harmonic transition-state theory on optB88-vdW//rev-vdW-DF2 run on conversion of adsorbed Mo(NH)Br2 to adsorbed Mo(HBr)NBr on Mo/N-terminated β-Mo2N(001) (remark: the same calculation in rev-vdW-DF2 missed its lab check on barriers) finished: log₁₀ of the forward rate constant k_f (s⁻¹) at 200 °C = -10.1, log₁₀ of the forward rate constant k_f (s⁻¹) at 300 °C = -5.8, log₁₀ of the forward rate constant k_f (s⁻¹) at 400 °C = -2.8, lg(k_rev/s⁻¹) at 300 °C = 7.8
RPBE//rev-vdW-DF2 run on MoSi2(112) surface reaction cyclo[CH(SiH3)CHCHCHCH]* → cyclo[CH(SiH2)CHCHCHCH]* + H* (tetragonal crystal structure, silicon termination) finished: energy barrier for the surface reaction from the adsorbed initial state = 1.42 eV, E_a,app (from the gas-phase reactant) = 0.81 eV
ωB97M-V//ωB97X-D3(BJ) run on Cl atom loss from gaseous ZrCl3(OSiH3) to form ZrCl2(OSiH3) (remark: not checked against measurements) finished: BDE(0 K) = 4.96 eV
LAK on r2SCAN geometries run on amorphous form of InGaZnO4, Ga atom (bonded to 5 O; 3.56 Å from the defect) at interstitial H (charge -1; as H on metal; nearest metals Zn at 1.6 Å, Zn at 1.7 Å, In at 3.2 Å, In at 3.2 Å and Ga at 3.3 Å) (remark: such values missed their lab check; a learned potential made the glass; usually not the lowest form at this charge) finished: quadrupole interaction constant C_Q of the ⁷¹Ga nucleus = 13.7 MHz
LDA run on polar orthorhombic (Pca21) HfO2 with Al on 3.12% of the cation sites and F on 1.56% of the anion sites, fully relaxed, one Hf31AlO63F special quasirandom structure (SQS), single-domain, x_1 along the long axis and x_3 along P, with P referenced to fluorite (remark: not checked against measurements) finished: d33 = -2.3 pm/V, d31 = -2.2 pm/V, d32 = -1.9 pm/V, d15 = -2.4 pm/V, d24 = 7.2 pm/V, d33,f piezo coefficient of a clamped thin film (c-axis direction) = -3.69 pm/V
CCSD(T)//ωB97X-D3(BJ) run on reaction IrF(CO)(g) + e⁻ → Ir(CO)⁺(g) + F(g) + 2e⁻ (remark: not checked against measurements) finished: minimum energy thermochemically required for the reaction at 0 K = 12.76 eV
ωB97M-V//ωB97X-D3(BJ) run on the gas-phase dissociative ionization e⁻ + NH2F → NHF + H⁺ + 2 e⁻ (remark: not checked against measurements) finished: minimum energy thermochemically required for the reaction at 0 K = 17.26 eV
rev-vdW-DF2//r2SCAN+rVV10 run on clean α-Al2O3(0001), ligand transfer O* + CF4 → O-CF3* + F*, which hands F to a top Al atom (originally bonded to 3 O), 1.37 nm² slab cell (remark: not checked against measurements; other bonds change too) finished: activation barrier in the reverse direction = 3.73 eV
r2SCAN + Boltzmann transport with a constant mean free path run on Zr5Te4 (space group I4/m, tetragonal), r²SCAN geometry (remark: this method missed its lab check; the bands' parts of the mean Hall coefficient nearly cancel, so unequal scattering could change even its sign) finished: apparent Hall density at T = 295 K based on the magnitude of the average R_H = 4.53 ×10²² cm⁻³, 295 K Hall mobility per nm of MFP = 0.542 cm2/V·s
PBEsol on HSE06 geometries run on tetragonal rutile tin dioxide, Mg_Sn, charge -1, spin 1/2, about Cs symmetry, nucleus: Sn with 6 O at 2.01 to 2.14 Å, 2.14 Å from the atom with the most spin finished: N↑ − N↓ in the atom's Voronoi cell = -0.005 electrons
vdW-DF2 run on PhSH adsorbed on bare Mo(110), coverage 0.89 per nm², intact (remark: at best metastable, as a reacted form is lower in r2SCAN+rVV10) finished: min. d(C–Mo), adsorbate C to surface Mo = 2.33 Å
HSE06 on r2SCAN geometries run on CdS (cadmium sulfide) (space group F-43m, cubic), shifted (110) APB, translation state displaced in-plane from the ideal structure, recurring with a period of 30 Å (remark: not checked against measurements; a shift away from the gap comes only from the repetition) finished: theoretical narrowing of the energy gap E_g = 0.065 eV, valence band edge shift with respect to the perfect crystal = 0.113 eV, CBM shift relative to the perfect crystal = 0.048 eV
ωB97M-V//ωB97X-D3(BJ) run on an intermediate of the gas-phase silylation PtCl2(CO)2 + SiH2Cl2 → Pt(SiHCl2)Cl(CO)2 + HCl, singlet, whose only reacting bonds are the old Pt-Cl and the new Pt-Si (remark: not checked against measurements) finished: enthalpy change from the free reactants at 298 K = 19.0 kJ mol⁻¹
PBEsol run on an SnS-type monolayer of SnS, at +4% strain along the armchair axis with the other axis held, relaxed from a polar start (remark: not checked against measurements) finished: armchair-direction cell parameter = 4.251 Å, in-plane lattice constant along zigzag = 4.045 Å, separation of the two outermost atomic planes = 2.79 Å, cation off-centering along the armchair direction = 0.298 Å, 2D in-plane polarization P_in = 255 pC/m, Z_eff per metal atom over its polar displacement = 4.6 e
HSE06 run on c-indium oxide, Au_i, at the global minimum of its migration energy profile (remark: not checked against measurements) finished: lowest principal value of the force dipole tensor at defect charge q = +3, Fermi level at the top of the valence band (positive when it dilates the crystal) = 16.4 eV, intermediate principal value of the elastic dipole tensor (positive = expansive) for charge state +3, Fermi level at the VBM = 22.7 eV, largest elastic dipole eigenvalue at charge +3, Fermi energy at the valence-band maximum (positive if the lattice expands) = 25.3 eV
r²SCAN run on the I2 stacking fault on (0001) in a random wurtzite Al0.833Sc0.167N alloy, without segregation (remark: this method missed its lab check) finished: fault energy = 333 mJ/m²